Calculated properties

Within DD-r2SCAN, the Sr–vacancy complex (Sr(Hf)–V(O)) in monoclinic hafnium oxide (P21/c) (lowest-energy structure taken separately for each charge) (remark: not checked against measurements) is found to have a P_min (q = 0), lowest principal value of the elastic dipole tensor P_ij (P > 0 for expansion) of 8.2 eV, an intermediate principal elastic dipole component, charge 0 (sign convention: positive = expansive) of 10.9 eV and a maximum eigenvalue of the elastic dipole tensor P_ij for q = 0 (positive = expansive) of 16.9 eV. a Si-site vacancy close to the interface of a HfO2/SiO2 bilayer on Si(110) (0.8 Å into the Si from interface 1, the upper (110) face of Si against SiO2, at a site bonded to 1 O + 3 Si, Fermi level at the VBM of Si, against Si) was studied in HSE06 (remark: one site in one model; includes a wider rearrangement of the stack; the carrier is trapped on other atoms nearby; not checked against measurements), where its formation energy (q = -1) equals 3.22 eV. An In atom (bonded to 5 O; to 6 O without the defect; 3.81 Å from the defect) at an O vacancy (charge +2; the missing O was bonded to 1 In and 2 Ga; nearest metals Ga at 2.0 Å, Ga at 2.3 Å, In at 2.5 Å, Ga at 2.9 Å and Ga at 3.1 Å) in a-In-Ga-O (cation ratio In:Ga = 1:2) was studied in LAK on r2SCAN geometries (remark: such values missed their lab check, which had only other elements; a learned potential made the glass; the sign means little, as η is near 1), where its ¹¹⁵In quadrupolar coupling constant C_Q equals -267 MHz. One N2 molecule in amorphous GeSe2 (at one cell's lowest site, centred 3.5 Å from the nearest atom of the undisturbed glass, closest contact N to Se 3.53 Å) was studied in r2SCAN on r2SCAN+rVV10 geometries (remark: not checked against measurements; a learned potential made the glass), where its gas insertion energy E_ins (w.r.t. the free gas, negative for binding) equals -0.03 eV. The C–Ge complex (C(Si)–Ge(Si)) in β-silicon nitride (spin-polarized, total moment 0 μB at charge state -2 and 1 μB at charge state -3, not the lowest-energy structure but a metastable one at charge state -2) was studied in r2SCAN (remark: one charge is never the lowest (negative U); other motions may carry the capture; one vibration describes it poorly; from an extrapolated curve; such barriers missed their lab check, and real ones can be far lower), where its nonradiative hole capture barrier in the Marcus approximation, charge state -3 before capture equals 0.70 eV. Sr4Ti3O10 in the Ruddlesden-Popper structure with lanthanum and sodium dopants on strontium sites (2 La and 2 Na in 2 formula units) (lowest arrangement found, stress-free, space group Pc, the ideal Ruddlesden-Popper cell's axes a ≤ b) was studied in r2SCAN+rVV10 (remark: not checked against measurements; the Ruddlesden-Popper cell can't hold tilts that may lower it; its symmetry isn't settled), where its a-axis lattice constant equals 3.856 Å, its lattice constant b equals 3.856 Å, its lattice constant c equals 28.210 Å, its V_f.u. equals 209.77 Å3, its average bond angle at anions shared by neighboring octahedra equals 165.8 deg and its maximum angular distortion of the unit cell from 90° equals 0.1 deg. An O atom (neighbours Zn at 1.85 Å (which has 3 O), Ga at 1.87 Å (4 O), Ga at 1.91 Å (4 O); 1.99 Å from the defect) at an O vacancy (charge +2; the missing O was bonded to 1 Ga and 2 Zn; nearest metals Zn at 1.8 Å, Ga at 1.9 Å, Zn at 2.2 Å, Ga at 3.1 Å and Zn at 3.4 Å) in a-Ga-Zn-O (cation ratio Ga:Zn = 1:2) was studied in r2SCAN (remark: such values missed their lab check; a learned potential made the glass; includes a lasting rearrangement of the glass), where its NQCC C_Q for ¹⁷O equals 5.92 MHz and its electric-field-gradient (EFG) asymmetry η equals 0.16. Within r2SCAN, the Mn_Ir-N_i pair in iridium (Fm-3m) (supercell: 108 sites, separation: 1.80 Å, shared host neighbors: none, Ir neighbors of N: 3) (remark: the functionals find different magnetic states) is found to have a magnetic moment on the Mn atom of 3.04 μ_B and a magnetic moment on the N atom of 0.08 μ_B. Within harmonic transition-state theory on rev-vdW-DF2, the reaction Rh(Me-amd)(CO)* → Rh(Me-amd)* + CO* on Si-terminated MnP-type RhSi(011) (axes b < a < c) precovered with 15.2 Si per nm² (1.58 nm² cell, Me-amd: N,N'-dimethylacetamidinate) (remark: this method missed its lab check on clean surfaces' barriers; the surface itself rearranges; an adsorbed state may be short-lived; the barrier may be far too high, as the path may not begin at the reactant's lowest pose) is found to have a log10 of the forward rate constant in s⁻¹ at 200 °C of 3.3, a log10 of the forward rate constant in s⁻¹ at 300 °C of 5.0 and a log10 of the forward rate constant in s⁻¹ at 400 °C of 6.2. Vanadium at the Zn position in wurtzite zinc oxide (P63mc) (M_tot = 1 μ_B at q = +2, M_tot = 2 μ_B at q = +1) was studied in HISS (remark: this method missed its lab check), where its (+1/+2) CTL above the VBM equals 1.49 eV and its (+1/+2) CTL below the CBM equals 1.97 eV. Within LAK on r2SCAN+rVV10 geometries, Re_Hf-doped HfS2 (P-3m1) at 11.1% site fraction, 1.7×10²¹ Re/cm³ (non-SOC calculation, bulk layered phase, ordered array of charge-neutral dopants, undoped lattice constants from r2SCAN+rVV10) (remark: not checked against measurements) is found to have a magnetic moment per impurity atom of 3 μ_B, a magnetisation projected onto the Re atom of 2.33 μ_B and a magnetic moment μ_NN on the neighbors of Re of 0.17 μ_B. Cl transfer from adsorbed SiCl3CH3 to the Si/Ti-terminated C54-TiSi2(131) surface (unit cell with a < b < c) to give SiCl2CH3* and Cl* was studied in RPBE//rev-vdW-DF2 (remark: not checked against measurements), where its ΔE_rxn (species adsorbed separately) equals -1.82 eV. one oxygen atom introduced into the amorphous Ru46W28N26 structure (mean of the model structures) was studied in r2SCAN on a learned potential's geometries (remark: a learned potential made the glass; too high, as those sites weren't relaxed in DFT), where its median ΔE of the other sites relative to the lowest-energy site equals 2.23 eV. Within PBEsol on HSE06 geometries, the W–vacancy complex (W(Hf)–V(Hf)) in HZO (Pc) (polar orthorhombic phase, Hf and Zr in alternate (001) planes, charge -1, spin 1/2, about C1 symmetry, nucleus: W with 7 O at 1.74 to 2.30 Å, part of the defect, 3.67 Å from the atom with the most spin) (remark: transition-metal guests' couplings missed their lab check; this charge is never the stable one; the PAW potential made test molecules' isotropic parts too large; the isotropic part lacks core polarization) is found to have an isotropic hyperfine parameter a for ¹⁸³W of -0.34 MHz. Within r2SCAN, Zn(i) diffusion in niobium nitride (P-6m2) is found to have a Bader charge on Zn in the most stable configuration of 0.16 e, a local magnetic moment on Zn in the most stable configuration of 0 μ_B, a defect-induced volume change upon relaxation, lowest-energy state of 15.8 Å3, a nearest zinc-nitrogen separation in the lowest-energy state of 1.87 Å and a nearest zinc-niobium separation in the lowest-energy state of 2.38 Å. In2O3:Se (Ia-3, [Se] = 4.8×10²⁰ cm⁻³, 1.04% of O sites) (periodic array of neutral dopants, at the undoped r2SCAN lattice, site symmetry 1) was studied in r2SCAN (remark: not checked against measurements), where its mean NN distance d_NN of Se equals 2.497 Å, its minimum nearest-neighbor bond length d_min of Se equals 2.415 Å, its largest distance from Se to a nearest neighbor equals 2.571 Å, its Se displacement from the substitutional site equals 0.31 Å and its mean bond distance between the atom to be replaced and its first neighbours in the perfect host crystal equals 2.188 Å.